Ti6NbIn in Pm-3 was studied in r²SCAN, where its 5p-projected electron count per In site in the occupied bands equals 2.9 and its occupied In 5p band center relative to the Fermi level equals -2.41 eV. Within r²SCAN, Hf4Ni4Si7 in I4/mmm is found to have an unscreened Drude plasma energy of 2.49 eV, a smallest principal Drude plasma energy ħω_p of 2.10 eV, a lowest volume plasmon energy Ep of 20.67 eV, a percentage of solar radiation absorbed by an opaque slab of 47 %, a visible light transmittance of a 10 nm film of 27 % and an energy width ΔE of the hyperbolic window of 0.00 eV.